Calculated properties

According to PBEsol, Ag₅Se₄ in I4/m, tetragonal has a unit cell dimension a of 10.04 Å, a lattice parameter c of 4.313 Å, a density ρ of 6.537 g/cm3, an average nearest-neighbour interatomic distance of 2.519 Å and a smallest interatomic separation of 2.500 Å.

At the r2SCAN level, MgLaCuAs₂ in P3m1, trigonal shows a unit cell dimension a of 4.268 Å, a lattice parameter c of 7.079 Å, a density ρ of 5.599 g/cm3, an average nearest-neighbour interatomic distance of 2.654 Å and a mean As–neighbor distance (4 nearest neighbors) of 2.606 Å.

According to HSE06, Mo substituting for W in ScInW2O8 in P-3m1 (8.33% Mo) has a unit cell dimension a of 5.841 Å, a lattice parameter c of 7.568 Å, an average distance from the impurity site to the 4 nearest atoms of 1.754 Å and an atomic volume change ΔΩ/Ω_0 of -0.107 %.

At the r2SCAN level, Zr replacing Sr (Zr_Sr) in cubic perovskite SrFeO₃ in Pm3̄m, cubic (1 out of 7) shows a unit cell dimension a of 3.846 Å and an atomic volume change ΔΩ/Ω_0 of 1.433 %.

According to r2SCAN, Bi replacing Ta (Bi_Ta) in wolframite-type GaTaO₄ in P2/c, monoclinic (1 out of 8) has a unit cell dimension a of 4.611 Å, a length of lattice vector b of 5.589 Å, a lattice parameter c of 4.983 Å, an average distance from the impurity site to the 6 nearest atoms of 2.096 Å and an atomic volume change ΔΩ/Ω_0 of 0.964 %.

At the r2SCAN level, In replacing Ga (In_Ga) (site 2 of 3) in Ga₅AlSb₆ in Pmm2, orthorhombic (1 out of 10) shows a unit cell dimension a of 4.371 Å, a length of lattice vector b of 13.11 Å, a lattice parameter c of 6.163 Å, an average distance from the impurity site to the 4 nearest atoms of 2.793 Å and an atomic volume change ΔΩ/Ω_0 of 1.741 %.

According to HSE06, As substituting for S (site 2 of 2) in a sheet of ZrS2I2 (1 in 12) has a unit cell dimension a of 7.358 Å, a length of lattice vector b of 12.55 Å, an out-of-plane distance between the outermost atoms of 3.982 Å, an average distance from the impurity site to its closest neighbour of 2.193 Å and a per-atom area change ΔA/A_0 of 0.974 %.

According to r2SCAN, P replacing N (P_N) (next to 3 Hf and 3 Sc) in Sc₅Hf₃N₈ in R3̄m, rhombohedral (1 out of 16) has a unit cell dimension a of 6.448 Å, a lattice parameter c of 15.79 Å, an average distance from the impurity site to the 6 nearest atoms of 2.397 Å and an atomic volume change ΔΩ/Ω_0 of 3.623 %.

At the r2SCAN level, N replacing O (N_O) in Ag₅Pb₂O₆ in P3̄1m, trigonal (1 out of 12) shows a unit cell dimension a of 5.942 Å, a lattice parameter c of 6.437 Å, an average distance from the impurity site to the 4 nearest atoms of 2.164 Å and an atomic volume change ΔΩ/Ω_0 of -0.922 %.

At the r2SCAN level, TaWN2 in Cmc21 shows a unit cell dimension a of 5.746 Å, a length of lattice vector b of 5.795 Å and a lattice parameter c of 5.029 Å.

According to r2SCAN, In substituting for Mg in MgLa2Ir3Ge4 in P-4m2 (1 in 4) has a unit cell dimension a of 4.336 Å, a lattice parameter c of 10.39 Å, an average distance from the impurity site to the 4 nearest atoms of 2.676 Å and an atomic volume change ΔΩ/Ω_0 of 0.449 %.

At the r2SCAN level, Sb replacing Si (Sb_Si) in Co₂HfSi₂ in I4/mmm, tetragonal (1 out of 10) shows a unit cell dimension a of 3.728 Å, a lattice parameter c of 9.712 Å, an average distance from the impurity site to the 5 nearest atoms of 2.421 Å and an atomic volume change ΔΩ/Ω_0 of 3.292 %.

According to r2SCAN, MgHgZnSe₃ in P3m1, trigonal has a unit cell dimension a of 4.195 Å and a lattice parameter c of 10.28 Å.

At the r2SCAN level, Pt replacing Au (Pt_Au) in Mg₄AuZn₃ in R3̄m, rhombohedral (1 out of 4) shows a unit cell dimension a of 4.598 Å, a lattice parameter c of 22.47 Å, an average distance from the impurity site to the 8 nearest atoms of 2.758 Å and an atomic volume change ΔΩ/Ω_0 of -0.997 %.

According to r2SCAN, Zn substituting for Cu (next to 6 Cu and 6 Ti) in TiCuAl2 in R-3m (1 in 8) has a unit cell dimension a of 2.839 Å, a lattice parameter c of 52.38 Å, an average distance from the impurity site to the 12 nearest atoms of 2.783 Å and an atomic volume change ΔΩ/Ω_0 of 0.801 %.

According to r2SCAN, Sn replacing Ge (Sn_Ge) in La₅Rh₂Ge in Fmmm, orthorhombic (1 out of 4) has a unit cell dimension a of 11.38 Å, a length of lattice vector b of 11.39 Å, a lattice parameter c of 13.72 Å, an average distance from the impurity site to the 10 nearest atoms of 3.446 Å and an atomic volume change ΔΩ/Ω_0 of 1.617 %.

At the r2SCAN level, In replacing Ge (In_Ge) in CaCo₂SiGe in I4mm, tetragonal (11.1% In doping) shows a unit cell dimension a of 3.913 Å, a lattice parameter c of 10.15 Å, an average distance from the impurity site to the 4 nearest atoms of 2.491 Å and an atomic volume change ΔΩ/Ω_0 of 1.441 %.

At the r2SCAN level, Ge replacing Ga (Ge_Ga) in Heusler Co₂MnGa in Fm3̄m, cubic (1 out of 8) shows a unit cell dimension a of 5.677 Å, an average distance from the impurity site to the 8 nearest atoms of 2.438 Å and an atomic volume change ΔΩ/Ω_0 of -0.030 %.

At the r2SCAN level, Li replacing Si (Li_Si) in Zr₂Si in I4/mcm, tetragonal (1 out of 8) shows a unit cell dimension a of 6.620 Å, a lattice parameter c of 5.347 Å, an average distance from the impurity site to the 10 nearest atoms of 2.835 Å and an atomic volume change ΔΩ/Ω_0 of 0.660 %.

According to r2SCAN, Al replacing Co (Al_Co) in CoGaGe in Pnma, orthorhombic (1 out of 8) has a unit cell dimension a of 7.850 Å, a length of lattice vector b of 4.005 Å, a lattice parameter c of 5.641 Å, an average distance from the impurity site to the 10 nearest atoms of 2.578 Å and an atomic volume change ΔΩ/Ω_0 of 2.721 %.

At the r2SCAN+rVV10 level, W substituting for Ta (site 2 of 2) in HfZrTa2Se8 in Cm (1 in 4) shows a unit cell dimension a of 25.60 Å, a length of lattice vector b of 3.602 Å, a lattice parameter c of 6.272 Å, an average distance from the impurity site to the 6 nearest atoms of 2.594 Å and an atomic volume change ΔΩ/Ω_0 of -0.396 %.

At the r2SCAN level, Ag replacing Ni (Ag_Ni) (site 1 of 2) in CoNi₃Al₄ in Pmmm, orthorhombic (16.7% Ag doping) shows a unit cell dimension a of 2.928 Å, a length of lattice vector b of 4.084 Å, a lattice parameter c of 8.161 Å, an average distance from the impurity site to the 8 nearest atoms of 2.567 Å and an atomic volume change ΔΩ/Ω_0 of 5.150 %.

According to r2SCAN, Rb₃KAg₂Sb₂ in Pm, monoclinic has a unit cell dimension a of 6.744 Å, a length of lattice vector b of 6.460 Å and a lattice parameter c of 7.042 Å.

According to r2SCAN, Ru₂NiCu in P2/m, monoclinic has a unit cell dimension a of 4.487 Å, a length of lattice vector b of 2.602 Å and a lattice parameter c of 4.534 Å.

At the r2SCAN level, Ca₂MnPd₃As₄ in P4̄m2, tetragonal shows a unit cell dimension a of 4.243 Å and a lattice parameter c of 10.65 Å.

According to r2SCAN, Sr₂TiRuO₆ in Fm3̄m, cubic has a unit cell dimension a of 7.831 Å.

According to r2SCAN, Sc₄AsS₃ in I4/mmm, tetragonal has a unit cell dimension a of 5.284 Å, a lattice parameter c of 10.56 Å, a density ρ of 3.953 g/cm3, an average nearest-neighbour interatomic distance of 2.637 Å and a smallest interatomic separation of 2.631 Å.

According to PBEsol, MnCo₅ in P4/mmm, tetragonal (remark: doubtful) has a unit cell dimension a of 2.436 Å, a lattice parameter c of 10.38 Å, a density ρ of 9.429 g/cm3, an average nearest-neighbour interatomic distance of 2.431 Å and a smallest interatomic separation of 2.426 Å.

According to r2SCAN, Li substituting for Sc in rock-salt ScN in Fm-3m (1 in 16) has a unit cell dimension a of 4.492 Å, an average distance from the impurity site to the 6 nearest atoms of 2.323 Å and an atomic volume change ΔΩ/Ω_0 of -0.372 %.

According to r2SCAN, KAlSiO₄ in I4̄, tetragonal has a unit cell dimension a of 5.323 Å and a lattice parameter c of 7.596 Å.

At the r2SCAN level, Ca₃Au₄Zn₇ in P1̄, triclinic shows a unit cell dimension a of 4.424 Å, a length of lattice vector b of 8.198 Å and a lattice parameter c of 8.366 Å.

According to r2SCAN, ordered W₀.₇₅Mo₀.₂₅C in Imm2, orthorhombic has a unit cell dimension a of 2.914 Å, a length of lattice vector b of 11.32 Å, a lattice parameter c of 5.041 Å, a density ρ of 13.88 g/cm3, an average nearest-neighbour interatomic distance of 2.194 Å and a smallest interatomic separation of 2.190 Å.